Computed values

intermediate of the gas-phase protolysis RuCp2 + PH3 → Ru(PH2)Cp + CpH, singlet, whose only reacting bonds are the old Ru-C and the new Ru-P, off the path by ωB97X-D3(BJ) → entropy at 298 K and 1 bar relative to the separated reactants -129.2 J/(mol K), Ru-H distance (additional bond between the two reactants) 1.56 Å, Ru-H Mayer bond order (additional bond between the two reactants) 0.81, total Hirshfeld charge on the first reactant's atoms 0.25 e